La3N2 [R-3m] was studied in rVV10, where its elastic modulus C33 equals 93.67 GPa, its elastic modulus C44 equals 0.98 GPa and its νH equals 0.399.
Al3SnCu2 [Fmm2] was studied in r²SCAN+SOC, where its near-Fermi-level density of states (DOS, window half-width ≈ 0.4 eV) equals 0.260 states/eV per atom and its ΔH_mix relative to Al2Cu (I4/mcm) and Sn2Cu (I4/mcm) equals 50.57 meV atom⁻¹.